Compound	Space group	Functional	Result	measured
Ta3Mn3C	I4_1md, No. 109	r²SCAN	total magnetic moment per atom 0.32 Bohr magnetons per atom	-
Y2ZrGeTe6	C2, No. 5	r2SCAN+rVV10	density 5.60 g/cm^3; decomposition energy (negative if stable) 57 meV per atom; cohesive energy of the solid 4.50 eV/atom	-
zinc germanium diphosphide	P-4m2, No. 115	evGW0 from r2SCAN	Eg^dir (evGW₀) 1.28 eV	ZnGeP2 (chalcopyrite, I-42d): smallest direct gap 2.34 eV (298 K, at Gamma)
V5Mn4Al2Si	P-3m1	r²SCAN	incompressibility 112 GPa	-
Li3CaV3O3H9F23	P3, No. 143	HSE	E_f -2.45 eV/atom	-
NaCdAs	P4/nmm, No. 129	r²SCAN	total magnetic moment per atom 0.00 Bohr magnetons per atom	-
SrSn2Se5	Pna2_1, No. 33	r²SCAN	density 5.17 g/cm^3; decomposition energy (negative if stable) 30 meV per atom; cohesive energy of the solid 3.50 eV/atom	-
Cr2InSi	P-1, No. 2	r²SCAN	E_f -0.10 eV/atom	-
Ni2RhIn3	Cmmm, No. 65	r²SCAN	incompressibility 122 GPa	-
Cr2Be17	R-3m, No. 166	r²SCAN	maximum local magnetic moment 2.65 μB; saturation magnetization 0.36 T; absolute value of the spin polarization at EF 24 %; energy of the lowest non-ferromagnetic order relative to the ferromagnetic state 145 meV per magnetic atom	-
Ac2NiMnO6	R-3	r2SCAN+U fit to orders, Monte Carlo	Curie temperature from energy mapping 333 K	-
Y2ZrN2S2	C2/m	r2SCAN+rVV10	V/N 18.4 Å3/atom	-
SrPtSe2	C2/m, No. 12	r²SCAN	total magnetic moment per atom 0.00 Bohr magnetons per atom	-
Sr3RuIO9	R-3, No. 148	r²SCAN	V/N 14.0 Å3/atom	-
NdMnN2	I-42d, No. 122	r²SCAN	V/N 13.5 Å3/atom	-
Fe2SBr2	P2_1/m, No. 11	r2SCAN+rVV10	V/N 22.8 Å3/atom	-
Ge2TcO6	P-31m, No. 162	r²SCAN	E_f -1.71 eV/atom	-
LaMnF6	P21/m	r2SCAN+U	V/N 13.2 Å3/atom	-
Mn5Al8	I-43m, No. 217	r²SCAN	V/N 14.2 Å3/atom	-
V3NiSb5	C2/m, No. 12	r2SCAN+rVV10	V/N 20.0 Å3/atom	-
Ca3O2	P63/mcm	r²SCAN	V/N 18.7 Å3/atom	-
AlHf2O3	P-1, No. 2	r²SCAN	V/N 13.1 Å3/atom	-
CoIr2S5	C2/c, No. 15	r2SCAN+rVV10	V/N 15.9 Å3/atom	-
Na3VO4·3H2O	R3, No. 146	r²SCAN	E_f -1.68 eV/atom	-